Computed values

formula, symmetry, system, method, energy of cleavage [J/m²]
S2 Ta1, "R-3m, rhombohedral", "2D form, 3 layers", LDA, 0.35
rhombohedral WS2, -, "2D form, 3 layers", rev-vdW-DF2, 0.43